FeIr7 (I4/mmm), Co substituting for Fe, 1 in 4; TM; average DOS within approximately ±0.4 eV of the Fermi level 0.933 states/eV per atom; spin polarisation near the Fermi level 1.61 %; net spin magnetisation per cell 1.366 μB; largest single-site spin moment (m_max) 2.909 μB
monoclinic Y₂V₂O₇ (C2/m, No. 12), (110) surface plane, 16.0 Å film; r²SCAN+D3(BJ) (remark: doubtful: it includes the strain energy of another functional's geometry); γ_surf 1.15 J/m^2
Pa3As4 (I-43d); HSE06; average DOS within approximately ±0.4 eV of the Fermi level 0.981 states/eV per atom
tetragonal GeSi₃ (I-42d, No. 122), (110) surface plane, 11.6 Å film, hydrogen-capped; HSEsol+SOC; calculated min. direct gap 1.507 eV
orthorhombic WMo₂Si₆ (Fmmm, No. 69), (001) surface plane, 6.8 Å film; HSE06 (remark: doubtful: it includes the strain energy of another functional's geometry); γ_surf 2.49 J/m^2
InSb5Te9 (Cm); LDA (remark: doubtful: it includes the strain energy of another functional's geometry); heat of formation -0.14 eV/atom
monoclinic Ag₂Cd₃HgAl₂S₈ (Pm, No. 6); r2SCAN; mean atomic volume 23.5 Å^3/atom
Cs2ZnP2Se6 (P-1), I substituting for Se (site 1 of 6), 1 in 24; r2SCAN (remark: doubtful: it includes the strain energy of another functional's geometry); energy of substitution 0.26 eV
hexagonal W₄MoC₅ (P-6m2, No. 187), O substituting for C (OC) (site 1 of 3), 5% O; HSE06; average DOS within approximately ±0.4 eV of the Fermi level 0.082 states/eV per atom
triclinic Cu₄In₄TeSe₃S₄ (P1, No. 1); vdW-DF2; mean atomic volume 26.6 Å^3/atom
orthorhombic Ba₃SrO₈ (Immm, No. 71); SOGGA (remark: doubtful: it includes the strain energy of another functional's geometry); heat of formation -1.96 eV/atom
tetragonal ScPt₂In (P4/mmm, No. 123); PET-MAD-S 1.6 (machine-learned potential); elastic stiffness c44 52.34 GPa; VRH Poisson's ratio 0.388